| Formula | Space group | System | Functional | Remark | Result |
|---|---|---|---|---|---|
| CH3NH2(a) → CH2NH2(a) + H(a) on the Si-terminated (110) face of Mo3Si | - | - | RPBE//rev-vdW-DF2 | - | activation barrier from the adsorbed reactant 1.63 eV; energy of the transition state relative to the gas-phase reactant 1.01 eV |
| layered hexagonal (held flat) AlN with Mg on 33.3% of the cation sites and V on 16.7% of the cation sites | - | stress-free, one quasi-random Al24Mg16V8N48 cell | HSE06 on r²SCAN+rVV10 geometries | not checked against measurements | highest filled level relative to the wurtzite phase's (aligned at the anions) -0.14 eV; lowest empty level relative to the wurtzite phase's (aligned at the anions) -0.23 eV |
| diamond cubic Si | - | chromium at a substitutional site (Cr_Si), charge 0, spin 1, about Td symmetry, nucleus: Cr with 4 Si at 2.44 to 2.45 Å, part of the defect and with the most spin | DD-PBE0 on HSE06 geometries | not checked against measurements; may be spin-contaminated | quadrupole coupling eQVzz/h of ⁵³Cr 0.00 MHz |
| ZnInGaO4 | R3m, #160 | oxygen-site phosphorus (P_O), ordered model, (3 Ga + 1 Zn)-coordinated O site, charge -1, no free-carrier scattering, 1e20 defects/cm³, averaged over directions | HSE06 (partly with r²SCAN force constants) + T-matrix and Boltzmann transport | the same calculation in r2SCAN missed its lab check on dopants that give free carriers; the defect's scattering is probably a little low; the real, disordered material conducts heat much less well | lattice thermal conductivity at 300 K (free paths limited by boundaries to 20 nm) 4.67 W/(m K); lattice thermal conductivity at 300 K (free paths limited by boundaries to 100 nm) 7.23 W/(m K); lattice thermal conductivity at 300 K (free paths limited by boundaries to 1000 nm) 11.1 W/(m K) |
| the reaction CHCNCH* → CHNCC* + H* on Al/Co-terminated CoAl(110) | - | - | rev-vdW-DF2 | - | C-H distance in the transition state (breaking bond) 1.60 Å; magnitude of the transition state's imaginary frequency (rigid slab) 831 cm-1; net Bader charge on the adsorbate in the transition state -1.30 e; zero-point correction to the forward barrier -0.14 eV |
| C54 TiSi2(001) roughened by a compact island of about half a monolayer of its own atoms | - | 157 Å² surface cell, with a the shortest axis and c the longest | r²SCAN + Boltzmann transport | this method missed its lab check on pure metals; the bare face reconstructs in this cell | diffuseness 1 - p of electron scattering (share of drift momentum lost, 0 if specular) 0.753; added resistivity times thickness per surface of a thick film (averaged over current directions) 12.36 μΩ cm nm; added resistivity times thickness per surface of a thick film (current along [100]) 13.44 μΩ cm nm; added resistivity times thickness per surface of a thick film (current along [010]) 11.29 μΩ cm nm |
| ZrPdSb | Pnma, #62 | r2SCAN structure, axes b < a < c | r²SCAN + Boltzmann transport with a constant relaxation time | this method missed its lab check on Hall coefficients for a constant mean free path | ordinary weak-field Hall coefficient at 295 K (negative if electron-like) (field along a) 11.1 ×10⁻¹⁰ m³/C; ordinary weak-field Hall coefficient at 295 K (negative if electron-like) (field along b) 3.19 ×10⁻¹⁰ m³/C; ordinary weak-field Hall coefficient at 295 K (negative if electron-like) (field along c) 8.06 ×10⁻¹⁰ m³/C; ordinary weak-field Hall coefficient at 295 K (negative if electron-like) (averaged over directions) 7.46 ×10⁻¹⁰ m³/C |
| HfN | Fm-3m | Pt migration by the vacancy mechanism, on Hf's site, paired with a vacancy of Hf | optB86b-vdW on r²SCAN geometries | not checked against measurements | solute-vacancy binding energy (positive if they attract) 0.63 eV |
| reaction Sn(NH2)(g) + e⁻ → Sn⁻(g) + NH2(g) | - | - | r²SCAN-D4//ωB97X-D3(BJ) | not checked against measurements | thermochemical threshold energy at 0 K 1.61 eV |
| amorphous In-Zn oxide (In:Zn = 1:3) | - | Zn atom (bonded to 4 O at 1.97 to 2.08 Å), defect-free, quenched sample 2 | HSE06 on r²SCAN geometries | such values missed their lab check; a learned potential made the glass | quadrupole coupling C_Q of ⁶⁷Zn 14.2 MHz |
| amorphous-phase In2O3 | - | In atom (with a share of the trapped electrons; neighbours O at 2.08, 2.13, 2.17 and 2.59 Å; nearest metal In at 2.89 Å; 1.43 Å from the defect) at an O vacancy holding one H (charge -1; as H on metal; the missing O was bonded to 3 In; nearest metals In at 1.4 Å, In at 1.9 Å, In at 2.3 Å, In at 3.1 Å and In at 3.8 Å) | r²SCAN ΔSCF | not checked against measurements; a learned potential made the glass; metals trap two of the electrons, and in HSE06 such forms are almost never as stable as charge +1; without the cell's charged background, about 0.2 eV higher per unit of positive charge | core-level In 3d binding-energy shift (relative to its element's mean in the defect-free film) -0.07 eV |
| Mo(110) with one threefold-site O atom per two top-layer Mo atoms (2×1 periodicity) | - | surface O atom (bonded to 3 Mo, and to Ta of the adsorbate; 0.4 Å above the adsorbate-free surface's top heavy atom; one of 2 alike) beside reacted Ta(NMe2)5 (split into C8H24N4Ta (on Mo and O) and C2H6N (on Mo)), coverage 0.89 per nm² | RPBE ΔSCF on r²SCAN+rVV10 geometries | its lab check passed, but had no case like this; other products may be lower | core-level O 1s binding energy (from the Fermi level, calibrated to one measured line) 530.71 eV |
| Te + La system (two neutral atoms in free space) | - | lowest electronic state found | scalar-relativistic r²SCAN | - | highest occupied orbital energy (1.4 Å apart) -2.96 eV; highest occupied orbital energy (1.5 Å apart) -3.06 eV; highest occupied orbital energy (1.6 Å apart) -2.84 eV; highest occupied orbital energy (1.8 Å apart) -3.17 eV; highest occupied orbital energy (2 Å apart) -3.35 eV; highest occupied orbital energy (2.2 Å apart) -3.43 eV |
| 4H-SiC | - | hydrogen at an interstitial site (H_i), 4H polytype, charge +1, Cs symmetry, local vibrational mode: the highest of 3, mainly a stretch of C-H | RPBE at r²SCAN's lattice | - | harmonic wavenumber 2668 cm-1 |
| surface-bound CH3CH on aluminum-terminated RuAl(100) | - | - | r²SCAN+rVV10//rev-vdW-DF2 | the same calculation in rev-vdW-DF2 missed its lab check | formation energy (against CH4(g) and H2(g)) 2.16 eV |
| Te-doped 3C-SiC (F-43m) with 3.12% of the Si sites substituted (1.5×10²¹ cm⁻³) | - | periodic array of neutral dopants, at the undoped r2SCAN lattice, site symmetry -43m, no spin-orbit coupling | HSE06 on r²SCAN geometries | this method missed its lab check; another form is close in energy, and other methods may prefer it | calculated change in the band gap on doping (between the host-like band edges) -0.171 eV |
| In-Ga-Zn oxide (amorphous, 10:1:1 metal atomic ratio) | - | O atom (neighbours Ga at 1.80 Å (which has 3 O), In at 2.11 Å (5 O), In at 2.11 Å (5 O); 3.14 Å from the defect) at an O vacancy (charge +1; the missing O was bonded to 3 In and 1 Ga; nearest metals Ga at 1.9 Å, In at 2.3 Å, In at 2.5 Å, In at 2.8 Å and In at 3.5 Å) | r2SCAN | not checked against measurements; a learned potential made the glass; this form is never the stable one in HSE06 | isotropic ¹⁷O hyperfine coupling -41.7 MHz; principal ¹⁷O hyperfine value (smallest in size) -34.3 MHz; principal ¹⁷O hyperfine value (middle in size) -34.6 MHz; principal ¹⁷O hyperfine value (largest in size) -56.2 MHz |
| the reaction cyclo[C(CH2CH3)(SiCl3)CHCHCHCH]* → cyclo[C(CH2CH3)(SiCl2)CHCHCHCH]* + Cl* on Si-terminated NiSi2(111) | - | - | harmonic transition-state theory on r²SCAN+rVV10//rev-vdW-DF2 | the same calculation in rev-vdW-DF2 missed its lab check on barriers | log10 of the forward rate constant in s⁻¹ (200 °C) -1.3; log10 of the forward rate constant in s⁻¹ (300 °C) 1.3; log10 of the forward rate constant in s⁻¹ (400 °C) 3.1; log10 of the backward rate constant in s⁻¹ (300 °C, per site at unit coverages) -7.6; log10 of the reaction probability per collision from the gas (300 °C) -8.9 |
| bare W(110) | - | MoO2Cl2 adsorbed on a full inhibitor layer of bis(dimethylamino)dimethylsilane (bound by SiMe2(NMe2)2 → SiC4H12N* + C2H6N*; 1.3 per nm²), 1.48 nm² cell | optB88-vdW//r²SCAN+rVV10 | not checked against measurements | molecular adsorption energy (negative if bound) -2.95 eV |
| Ba-substituted m-phase ZrO2 (P21/c) with a Ba cation fraction of 3.12% and a compensating O-vacancy fraction of 1.56% | - | clamped to the polar phase's (001) plane at -1% biaxial strain, in its own lowest orientation, one quasi-random Zr31BaO63 cell | r²SCAN+rVV10 | - | effective coordination number of Ba 5.8; mean bond length of Ba 2.552 Å; effective coordination number of Zr 6.6; mean bond length of Zr 2.130 Å; effective coordination number of O 3.3; mean bond length of O 2.131 Å |
| O at the [001] Σ13 (510) symmetric tilt grain boundary in fcc Cu | - | one solute atom per 0.98 nm² | PBEsol | only its sign in r2SCAN was checked against measurements | Rice-Wang change in the work of separation per solute atom (negative if embrittling) (solute left where the cleavage finds it) -1.02 eV |
| La2O3 | P-3m1, #164 | A-type structure, in shear on (11-20) along [0001], other stresses relaxed | r2SCAN | the indices depend on the axes' setting, which may be turned 180° about c from the usual one | distance between the La-O neighbours that the load stretches most (at 17.5% shear strain) 3.337 Å; distance between the La-O neighbours that the load stretches most (at 21% shear strain) 3.493 Å; distance between the La-O neighbours that the load stretches most (at 24.5% shear strain) 3.646 Å; distance between the La-O neighbours that the load stretches most (at 28% shear strain) 3.791 Å; distance between the La-O neighbours that the load stretches most (at 31.5% shear strain) 3.931 Å; distance between the La-O neighbours that the load stretches most (at 35% shear strain) 4.062 Å |
| Ni + Au system (two neutral atoms in free space) | - | lowest electronic state found, head-on collision, by centre-of-mass energy | scalar-relativistic ωB97M-V | not checked against measurements | distance of closest approach (at 1000 eV) 0.657 Å; distance of closest approach (at 3000 eV) 0.4829 Å |
| the gas-phase dissociation ZnMe(OSiH3)⁺ → ZnMe⁺ + SiH3O | - | - | ωB97M-V//ωB97X-D3(BJ) | not checked against measurements | dissociation energy at 0 K 2.07 eV |
| gas-phase reaction [In(SH)3]2 → 2 In(SH)3 | - | - | CCSD(T)//PBE0-D3(BJ) | not checked against measurements | dissociation enthalpy at 298 K 114.4 kJ/mol |
| amorphous indium gallium oxide with an atomic In:Ga ratio of 1:1 | - | O atom (bonded to 1 In and 2 Ga at 1.82 to 2.16 Å) (the lower in coupling of 2 such), defect-free, quenched sample 1 | HSE06 on r²SCAN geometries | such values missed their lab check; a learned potential made the glass | quadrupole coupling C_Q of ¹⁷O 5.12 MHz |
| Mo_2 on O-terminated TiN(111), O filling every site of the next N layer | - | unreacted with the surface | RPBE | the same calculation in r2SCAN+rVV10 missed its lab check; an idealized termination | energy of the heaped or upright form less the flat-lying form 0.30 eV |
| 2H-AlN | - | aluminum-site phosphorus (P_Al), charge -1, spin 1/2, about Cs symmetry, nucleus: N with 1 P at 1.77 Å and 3 Al at 1.88 to 1.95 Å, 1.77 Å from the atom with the most spin, mean of 2 alike | HSE06 | this charge is never the stable one | net p spin on the atom (in its PAW sphere) 0.024 electrons |
| substitutional molybdenum impurity on a host site 0.7 Å below the stepped (211) face of iridium | - | - | rev-vdW-DF2 | this method missed its lab check on pure metals | substitution energy (Mo taken from solid Mo, Ir returned to solid Ir) -0.97 eV; segregation energy (from the like site 4.6 Å deep, negative if this site is favored) 0.15 eV |
| Al(CH3)3Cl adsorbate on the aluminum-terminated (001) face of θ-CuAl2 | - | - | rev-vdW-DF2 | this method missed its lab check; some starts fell apart, so it may be short-lived | formation energy (against Al(s), CH4(g), HCl(g) and H2(g)) -0.45 eV |
| low quartz (SiO2) | - | platinum at an interstitial site (Pt_i), net spin 0 μB at charge +2 and 1 μB at charge +1 | DD-r²SCAN | - | mass-weighted displacement ΔQ between the charge states (+2/+1) 6.20 amu^½ Å; largest displacement of an atom between the charge states (+2/+1) 0.46 Å |
| baddeleyite (ZrO2) | - | oxygen-site sulfur (S_O), in its lowest form at each charge | HSEsol | not checked against measurements | lowest principal value of the elastic dipole (positive if it expands the crystal) (charge 0) -5.2 eV; middle principal value of the elastic dipole (positive if it expands the crystal) (charge 0) 6.0 eV; highest principal value of the elastic dipole (positive if it expands the crystal) (charge 0) 21.0 eV |